{"formula": "WGeSi", "sg": "Fmm2", "case": "Ni substituting for Si (site 2 of 3), 1 in 12", "xc": "DFT-r2SCAN", "ΔE_sub [eV]": 1.09}
{"formula": "SnTi2V(110) surface", "sg": "P4/mmm", "case": "9.3 Å slab", "xc": "DFT-HSE06", "DOS near E_F (about ±0.2 eV) [states/eV per atom]": 0.786}
{"formula": "Au5Zn4Ge", "sg": "P4/mmm", "case": "(110) surface, 4.5 Å film", "xc": "DFT-r2SCAN", "remark": "doubtful", "DOS near E_F (about ±0.2 eV) [states/eV per atom]": 0.296}
{"formula": "Mg4Sr3Y", "sg": "P4/mmm", "xc": "DFT-PBEsol", "DOS near E_F (about ±0.4 eV) [states/eV per atom]": 0.910}
{"formula": "AlAsGa2InP3", "sg": "Pm", "xc": "HSE12", "calculated VBM–CBM gap [eV]": 2.10}
{"formula": "Ge3S2Se2Sn", "sg": "Cm", "case": "neutral lithium at an interstitial site, 32-atom cell, μ_i = μ_i(pure element)", "xc": "r²SCAN+rVV10", "defect formation energy [eV]": -0.21}
{"formula": "Al4Ir3(0001) surface", "sg": "R-3m", "case": "6.7 Å slab", "xc": "DFT-r2SCAN", "average nearest-neighbour interatomic distance [Å]": 2.519, "vertical distance between the film's topmost and bottommost nuclei [Å]": 5.038, "shortest interatomic contact [Å]": 2.519}
{"formula": "Nb2Cr3C2", "sg": "C2/m", "xc": "DFT (LDA)", "DOS near E_F (about ±0.4 eV) [states/eV per atom]": 0.661}